Simulation summary

With PET-OMat-S (machine-learned potential), we obtain for WRu3 [Pmmm] a bulk modulus B of 287 GPa.